{"compound": "Hf3ZrCr2Mn6", "space_group": "R3m", "method": "DFT-PBEsol", "density [g/cm^3]": 10.58, "avg. NN distance rNN [Å]": 2.545, "a-axis length [Å]": 4.973, "c [Å]": 23.31, "Zr–neighbour distance averaged over the 16 closest atoms [Å]": 2.909, "Hf–neighbour distance averaged over the 16 closest atoms [Å]": 2.905}
{"compound": "intermetallic Zr₂Nb", "space_group": "P4/nmm", "system": "neutral Zr on the Nb site, 24 atoms/cell", "method": "DFT-r2SCAN", "mean density of states in a window of roughly ±0.4 eV centred on EF [states/eV per atom]": 1.394}
{"compound": "Pt₂GeSi₂", "space_group": "P2₁/m", "method": "r2SCAN+SOC", "remark": "doubtful: it includes the strain energy of another functional's geometry", "formation energy from the elements [eV per atom]": -0.43}
{"compound": "intermetallic Ag₉In₂Ga", "space_group": "P4/mmm", "system": "neutral vacancy on the Ag sublattice (site 4 of 4), 24 atoms/cell", "method": "DFT-r2SCAN", "average nearest-neighbor outward relaxation at the defect site [Å]": -0.046, "largest displacement of a host atom [Å]": 0.128}